{"formula": "NbCuTe2", "sg": "P21/m", "xc": "MS-B86bl", "DOS near EF (about ±0.2 eV) [states/eV per atom]": 0.327}
{"formula": "Ta2WB2", "case": "thin film exposing the (100) face, approximately 12 Å thick, indexed in the unit cell of the ordered structure", "xc": "HSE06", "DOS near EF (about ±0.2 eV) [states/eV per atom]": 0.321}
{"formula": "HfIn2", "sg": "Cmmm", "xc": "HSE06", "DOS near EF (about ±0.2 eV) [states/eV per atom]": 0.296}
{"formula": "RuIr4 (110)", "sg": "I4/m", "case": "film 4.3 angstroms in thickness", "xc": "PBEsol", "DOS near EF (about ±0.2 eV) [states/eV per atom]": 1.930}
{"formula": "FeCoSi (010)", "sg": "Pnma", "case": "film 7.4 angstroms in thickness", "xc": "r²SCAN", "DOS near EF (about ±0.2 eV) [states/eV per atom]": 0.447, "spin polarization around the Fermi energy [%]": -32.71, "largest local spin magnetic moment μ_spin [Bohr magnetons]": 2.769}
{"formula": "Ti3NbFe2 (110)", "sg": "P4/mmm", "case": "film 4.1 angstroms in thickness", "xc": "PBEsol", "DOS near EF (about ±0.2 eV) [states/eV per atom]": 1.026}
{"formula": "RhAuIn4", "sg": "P4/mmm", "case": "(101) surface, 11.1 Å film", "xc": "BLYP", "DOS near EF (about ±0.2 eV) [states/eV per atom]": 0.564}
{"formula": "SrIrCoSi2 (100)", "sg": "I-4m2", "case": "film 4.0 angstroms in thickness", "xc": "optB88-vdW", "DOS near EF (about ±0.2 eV) [states/eV per atom]": 0.929}
{"formula": "CaPt2Ga2 (100)", "sg": "P4/nmm", "case": "film 4.1 angstroms in thickness", "xc": "PBEsol", "remark": "doubtful", "DOS near EF (about ±0.2 eV) [states/eV per atom]": 0.313}
{"formula": "CaNi2In2 (110)", "sg": "C2/m", "case": "film 11.1 angstroms in thickness", "xc": "HSE06", "DOS near EF (about ±0.2 eV) [states/eV per atom]": 0.426}
{"formula": "NbSi", "sg": "P213", "xc": "r²SCAN+rVV10", "DOS near EF (about ±0.2 eV) [states/eV per atom]": 0.450}
{"formula": "Sc2FeAg", "sg": "P4/mmm", "xc": "LDA", "DOS near EF (about ±0.2 eV) [states/eV per atom]": 0.543, "average band velocity magnitude at EF [10⁵ m/s]": 4.409, "Hill-averaged shear modulus GH [GPa]": 42.62, "Hill Young's modulus EH [GPa]": 113.7, "second-order elastic constant C11 [GPa]": 208.4, "second-order elastic constant C12 [GPa]": 59.05}